Q: What does PBEsol give for the band of the Si-N stretch of NH2 bonded to Si (mixed with the motion of the slab's own bonds; one mode per cell) at the reacting site before the step N-H* + SiHCl3 → N-SiHCl2* + HCl on β-Si3N4(0001) with 6.0 NH2 and 6.0 NH per nm² (1.5 nm² cell) (remark: not checked against measurements)?
A: The infrared intensity (per cell, field normal to the surface) is 13 km/mol.

Task: estimate the r2SCAN result for an In atom (bonded to 5 O; 3.58 Å from the defect) at interstitial H (charge -1; as a hydroxyl; nearest metals Zn at 2.6 Å, Zn at 2.7 Å, In at 2.7 Å, Ga at 3.0 Å and Zn at 3.2 Å) in amorphous phase of In-Ga-Zn-O with 2:1:2 cation stoichiometry (remark: such values missed their lab check, which had only other elements; a learned potential made the glass; it may ionize in a larger cell; metals trap two of the electrons, and in HSE06 such forms are almost never as stable as charge +1; includes a lasting rearrangement of the glass).
Answer: quadrupole coupling C_Q of ¹¹⁵In -122 MHz and field-gradient asymmetry η 0.14